DFT results

formula  case  functional  pre-kick average length of its Ta-Ta surface bonds [Å]  net atomic charge from Bader analysis of the Ta atom about to be kicked [e]  pre-recoil average Bader net charge of the tantalum atoms bonded to it [e]
Ta(100) without adsorbates  recoil ejection of Ta from the surface, kick along the outward normal to the Ta atom, which has 9 Ta-Ta bonds to the surface and is outermost, 0.87 nm² cell at 0 K  DFT (r2SCAN)  3.03  -0.14  -0.04